DFT results

| compound | case | functional | result |
|---|---|---|---|
| initially bare W(110), then modified (added H: 1.2 per nm²) | recoil ejection of WH from the surface, kick along the outward normal to the group WH as a whole with ligands that it shared with its neighbours, which has 10 W-W and 2 H-W bonds to the surface and whose W lies 1.10 Å below the highest atom, 0.85 nm² cell at 0 K, one trajectory after a recoil of 10.74 eV, the departing fragment being the kicked atoms with any ligands that hung on them, less any that have broken away | r²SCAN molecular dynamics | force pulling the departing fragment back (at 177.79 fs) 1.55 eV/Å; force pulling the departing fragment back (at 239.74 fs) -0.47 eV/Å; force pulling the departing fragment back (at 317.54 fs) 0.24 eV/Å |
| monolayer of MoS2, then modified (S replaced by 2 O: 2.9 per nm²) | recoil ejection of MoO from the surface, kick along the outward normal to the group MoO as a whole, which has 1 Mo-S and 3 Mo-O bonds to the surface and whose Mo lies 1.53 Å below the highest atom, 1.40 nm² cell at 0 K, one trajectory after a recoil of 9.188 eV, the departing fragment being the kicked atoms with any ligands that hung on them, less any that have broken away | r²SCAN molecular dynamics | force pulling the departing fragment back (at 14.53 fs) 4.47 eV/Å; force pulling the departing fragment back (at 29.45 fs) 3.67 eV/Å; force pulling the departing fragment back (at 46.9 fs) 3.22 eV/Å; force pulling the departing fragment back (at 67.9 fs) 1.19 eV/Å; force pulling the departing fragment back (at 91.9 fs) 1.27 eV/Å; force pulling the departing fragment back (at 118.9 fs) 0.55 eV/Å |
| surface-fluorinated monoclinic HfO2(-111) (F areal density 18.3 nm⁻²) | recoil ejection of HfF from the surface, kick along the outward normal to the group HfF as a whole with ligands that it shared with its neighbours, which has 3 Hf-O, 3 Hf-F and 1 F-Hf bonds to the surface and whose Hf lies 2.23 Å below the highest atom, 1.31 nm² cell at 0 K, one trajectory after a recoil of 22.28 eV, the departing fragment being the kicked atoms with any ligands that hung on them, less any that have broken away | r²SCAN molecular dynamics | force pulling the departing fragment back (at 262.76 fs) 2.07 eV/Å |
| fluorinated bixbyite In2O3(111), with 10.1 F per nm² | recoil ejection of InF from the surface, kick along the outward normal to the group InF as a whole with ligands that it shared with its neighbours, which has 2 In-O, 3 In-F and 1 F-In bonds to the surface and whose In lies 1.32 Å below the highest atom, 1.78 nm² cell at 0 K, one trajectory after a recoil of 11.77 eV, the departing fragment being the kicked atoms with any ligands that hung on them, less any that have broken away | r²SCAN molecular dynamics | force pulling the departing fragment back (at 14.14 fs) 3.66 eV/Å; force pulling the departing fragment back (at 26.03 fs) 3.28 eV/Å; force pulling the departing fragment back (at 41.62 fs) 3.02 eV/Å; force pulling the departing fragment back (at 57.14 fs) 2.92 eV/Å; force pulling the departing fragment back (at 75.17 fs) 1.85 eV/Å; force pulling the departing fragment back (at 95.58 fs) 2.39 eV/Å |